Task: estimate the DFT (PBEsol) result for MoCoSi2 (space group P4/mmm).
Answer: D(E) averaged from about 0.2 eV below to about 0.2 eV above EF 0.755 states/eV per atom and average vF 3.478 10⁵ m/s

Task: estimate the HSE06 hybrid DFT result for MnSnTa2O8 (space group C2/m) (spins alternating (010) planes).
Answer: largest atomic spin magnetic moment 4.557 μB

Q: What does DFT (PBEsol) give for α-GeTe (space group R3m) (-1% biaxial strain in the (11-20) plane)?
A: The (11-20) out-of-plane strain is 0.446 %.

Q: What does EAM (force field) give for PtAg3 (space group Pm-3m)?
A: The lowest optical phonon frequency at Γ (imaginary shown as negative) is 103.0 cm^-1.

Q: What does DFT (PBEsol) give for SiC (space group P3m1)?
A: The lowest optical phonon frequency at Γ (imaginary shown as negative) is 163.2 cm^-1, the average high-frequency dielectric constant is 7.160, the isotropically averaged refractive index n(λ → ∞) is 2.676 and the signed birefringence (nε − nω) is 0.042.
As measured, SiC (phase not stated) has an electronic permittivity of 6.7 (approximate) and a refractive index of 2.65 (visible). As measured, SiC (α (4H or 6H)) has a size of the birefringence of 0.043 (single crystal, at 589 nm).

Q: What does r2SCAN meta-GGA give for PbGe2Te3 (space group P-3m1)?
A: The heat of formation is -0.15 eV per atom.

Q: What does HSE06@PBE give for GaAlSb2 (space group Cm) (-1.5% uniaxial strain along [010])?
A: The calculated smallest valence-to-conduction band gap at the same k-point is 1.205 eV.

Task: estimate the MACE-MPA-0 (machine-learned potential) result for HgMnTe2 (space group Cm).
Answer: Debye temperature from elastic constants 158.7 K

Task: estimate the GFN1-xTB (tight binding) result for Ga4As3Bi (space group Pmm2) (at 4 GPa).
Answer: average volume per atom 25.3 Å³/atom

Task: estimate the DFT (PBEsol) result for PbSrZr2O6 (space group P4/mmm) (remark: doubtful).
Answer: directional harmonic mean hole mass ⟨1/mh*⟩⁻¹ 1.505 m₀

Task: estimate the CHGNet 0.3.0+D3(BJ) (machine-learned potential) result for ZrSe2 (space group P-3m1).
Answer: average volume per atom 25.1 Å³/atom

Task: estimate the DFT (PBE) result for a 2D sheet of Sb2Se3 (on the lattice of Sb2S3).
Answer: ionization potential (IP) 5.03 eV

Task: estimate the DFT (PBE) result for W3Mo5N8 (space group P-3m1) (-1% biaxial strain in the (0001) plane).
Answer: D(E) averaged from about 0.4 eV below to about 0.4 eV above EF 0.383 states/eV per atom

Q: What does revPBE give for HfSc3N4 (space group Pm-3m) (+1.5% uniaxial strain along [001])?
A: The average volume per atom is 11.8 Å³/atom.

Task: estimate the rSCAN result for PdAuSn8 (space group C222) (remark: doubtful).
Answer: D(E) averaged from about 0.2 eV below to about 0.2 eV above EF 0.383 states/eV per atom

Task: estimate the r2SCAN meta-GGA result for Cd5ZnS3Se3 (space group P3m1) (+1% biaxial strain in the (0001) plane, other dimensions held).
Answer: energy relative to the unstrained structure 1.529 meV/atom and average in-plane normal stress (+ tensile, − compressive) 1.180 GPa

Task: estimate the DFT (PBE) result for rutile GeO2 (space group P42/mnm) (-1.5% uniaxial strain along [001]).
Answer: lattice parameter a 4.493 Å, c 2.850 Å, theoretical density 6.039 g/cc, ⟨dNN⟩ 1.878 Å, min. Ge–1NN distance 1.878 Å and distance from germanium to the furthest atom in its first coordination sphere 1.954 Å
Measurements on unstrained GeO2 (tetragonal, P42/mnm) find a = 4.4, c = 2.9 Å and a density of 6.229 g/cm³.

Q: What does r2SCAN meta-GGA give for Si2GeO6 (space group C222) (+2% biaxial strain in the (010) plane, other dimensions held)?
A: The electron effective mass is 0.53 m₀.

Q: What does HSE06@PBE give for a 2D sheet of ordered InCl0.5Br0.5 (remark: doubtful)?
A: The ionization potential (IP) is 5.45 eV.

Q: What does r2SCAN meta-GGA give for Al4N3F3 (space group C2) (+2% biaxial strain in the (001) plane, other dimensions held)?
A: The calculated smallest valence-to-conduction band gap at the same k-point is 3.751 eV.

Task: estimate the DFT (PBEsol) result for a 2D sheet of Ta2MoS6.
Answer: ionization potential (IP) 5.90 eV

Task: estimate the MACE-MPA-0 (machine-learned potential) result for ordered Cd0.5Zn0.5O (space group P3m1) (+1% biaxial strain in the (0001) plane).
Answer: average volume per atom 14.7 Å³/atom

Task: estimate the r2SCAN meta-GGA result for Ga2AsBi (space group P-4m2).
Answer: average volume per atom 22.6 Å³/atom

Q: What does r2SCAN meta-GGA give for Pt2CuAl5 (space group Pm) (+3% biaxial strain in the (010) plane)?
A: The calculated band gap Eg is 0.00 eV.